orthorhombic Ca₂Pd₅Ga₄ (space group Fmmm) was studied in r2SCAN, where its quadrupole coupling size (Ga) equals 37.4 MHz and its highest NQR line (Ga) equals 19.4 MHz. Within r2SCAN, NbVNi2 (space group P4/mmm) is found to have a quadrupole coupling size (V) of 0.843 MHz, a highest NQR line (V) of 0.181 MHz, a field gradient Vzz (Ni) of -1.62 ×10²¹ V/m², a field gradient's asymmetry (Ni) of 0.53, a quadrupole coupling size (Ni) of 6.36 MHz and a highest NQR line (Ni) of 3.33 MHz.